## near-interface Si dangling bond backbonded to 2 Si + 1 O, SiO₂ on Si(001), model 3, 0.7 Å into the Si from interface 2, total charge -1, reaction: Si-H → H in one of that atom's back bonds
r²SCAN + transition-state theory with a kT/h prefactor results
remark: one path at one site in one model; a carrier stays in the bands, so the reacting atoms have another charge; the same calculation in HSE06 missed its lab check
log10 k_f (k_f in s⁻¹, ZPE-corrected) at 125 °C: -10.1
log10 k_f (k_f in s⁻¹, ZPE-corrected) at 400 °C: -0.5

## arsenic dangling bond backed by two Ga atoms and one As atom, near an Al2O3/GaAs(001) (As-terminated) interface, 1.6 Å into the GaAs from interface 2, the lower As-terminated (001) face of GaAs against Al2O3, total charge 0, reaction: As-H → H in one of that atom's back bonds
HISS + transition-state theory with a kT/h prefactor results
remark: one path at one site in one model; the bonds that change differ from those named; the reactants have a lower arrangement; not checked against measurements
log10 k_f (k_f in s⁻¹, ZPE-corrected) at 125 °C: 4.1
log10 k_f (k_f in s⁻¹, ZPE-corrected) at 400 °C: 7.9

## Si DB backed by three C atoms near the 4H-SiC(11-20)/SiO₂ interface, 0.8 Å into the 4H-SiC from interface 1, total charge +1, reaction: Si-H + H on an anion → bare Si + H2
r²SCAN + transition-state theory with a kT/h prefactor results
remark: one path at one site in one model; the H2 is bound to the site; the same calculation in HSE06 missed its lab check
log10 k_f (k_f in s⁻¹, ZPE-corrected) at 125 °C: 4.2
log10 k_f (k_f in s⁻¹, ZPE-corrected) at 400 °C: 8.0

## In dangling bond (back-bonded to two P and one O) near the Al₂O₃/In-terminated InP(001) interface, 0.5 Å into the InP from interface 1, the upper cation-terminated (001) face of InP against Al2O3, total charge 0, reaction: In• + HCl → In-Cl + H
HSE06 + transition-state theory with a kT/h prefactor results
remark: one path at one site in one model; the released atom ends up bonded, not free; a higher saddle may be missing; not checked against measurements
log10 k_f (k_f in s⁻¹, ZPE-corrected) at 125 °C: 5.3
log10 k_f (k_f in s⁻¹, ZPE-corrected) at 400 °C: 8.7

## an O vacancy near the interface of SiO2 on Si0.5Ge0.5(001) strained to Si, 5.7 Å into the amorphous SiO2 from interface 1, total charge 0, reaction: Si-Si + HF → Si-F + H-Si
HISS + transition-state theory with a kT/h prefactor results
remark: one path at one site in one model; the reactants have a lower arrangement; not checked against measurements
log10 k_f (k_f in s⁻¹, ZPE-corrected) at 125 °C: -2.2
log10 k_f (k_f in s⁻¹, ZPE-corrected) at 400 °C: 4.2

## SiO2 on Si0.75Ge0.25(001) strained to Si, Si dangling bond (backed by two Si and one Ge, a centre of the Pb family) near the interface, 0.9 Å into the Si0.75Ge0.25 from interface 1, total charge 0, reaction: Si-F + H2O → Si-OH + HF
HISS + transition-state theory with a kT/h prefactor results
remark: one path at one site in one model; the reactants have a lower arrangement; not checked against measurements
log10 k_f (k_f in s⁻¹, ZPE-corrected) at 125 °C: 2.2
log10 k_f (k_f in s⁻¹, ZPE-corrected) at 400 °C: 6.8

## Si dangling bond with two Si and one O back bonds near the Si(001)/HfO₂ interface, 0.4 Å into the Si from interface 1, the upper (001) face of Si against HfO2, total charge 0, reaction: Si-H + H′2 → Si-H′ + HH′
HSE06 + transition-state theory with a kT/h prefactor results
remark: one path at one site in one model; this method missed its lab check
log10 k_f (k_f in s⁻¹, ZPE-corrected) at 125 °C: -12.7
log10 k_f (k_f in s⁻¹, ZPE-corrected) at 400 °C: -2.0

## regular indium–oxygen bond near the interface of Al₂O₃ on cation-terminated In₀.₅Ga₀.₅As(001), 0.5 Å into the amorphous Al2O3 from interface 1, the upper cation-terminated (001) face of In0.5Ga0.5As against Al2O3, total charge 0, reaction: among the atoms of In-O + H2, a step that breaks As-In, As-In, Ga-O, In-O and H-H and forms In-O, In-O, Ga-H and O-H
RPBE + transition-state theory with a kT/h prefactor results
remark: one path at one site in one model; a more direct path may be much lower; not checked against measurements
log10 k_f (k_f in s⁻¹, ZPE-corrected) at 125 °C: 7.3
log10 k_f (k_f in s⁻¹, ZPE-corrected) at 400 °C: 9.8

## a regular Al-O bond near the interface of SiO2 on the polar faces of Al0.25Ga0.75N, 0.1 Å into the amorphous SiO2 from interface 1, the metal face, (0001), of Al0.25Ga0.75N against SiO2, total charge 0, reaction: Al-O + H2 → Al-H + H-O
HISS + transition-state theory with a kT/h prefactor results
remark: one path at one site in one model; the reactants have a lower arrangement; not checked against measurements
log10 k_f (k_f in s⁻¹, ZPE-corrected) at 125 °C: 5.5
log10 k_f (k_f in s⁻¹, ZPE-corrected) at 400 °C: 8.7

## a Ge dangling bond (backed by three Ge) near the interface of HfO2 on Ge(001), 0.6 Å into the Ge from interface 1, the upper (001) face of Ge against HfO2, total charge 0, reaction: Ge-H → H in one of that atom's back bonds
r²SCAN + transition-state theory with a kT/h prefactor results
remark: one path at one site in one model; the bonds that change differ from those named; the reactants have a lower arrangement; not checked against measurements
log10 k_f (k_f in s⁻¹, ZPE-corrected) at 125 °C: 9.7
log10 k_f (k_f in s⁻¹, ZPE-corrected) at 400 °C: 11.3

## a regular Si-O bond near the interface of SiO2 on relaxed Si0.25Ge0.75(001), 2.1 Å into the amorphous SiO2 from interface 1, total charge 0, reaction: among the atoms of Si-O + H2, a step that breaks Si-O and H-H and forms Si-H and O-H
r²SCAN + transition-state theory with a kT/h prefactor results
remark: one path at one site in one model; a more direct path may be much lower; not checked against measurements
log10 k_f (k_f in s⁻¹, ZPE-corrected) at 125 °C: -27.3
log10 k_f (k_f in s⁻¹, ZPE-corrected) at 400 °C: -10.6
log10(k_rev/s⁻¹) with zero-point energy correction at 125 °C: -0.7
log10(k_rev/s⁻¹) with zero-point energy correction at 400 °C: 5.1